Simulation summary

the nickel palladium thallium hydride NiPd5Tl2H (#123) was studied in GGA-PBEsol, where its theoretical band gap equals 0.00 eV.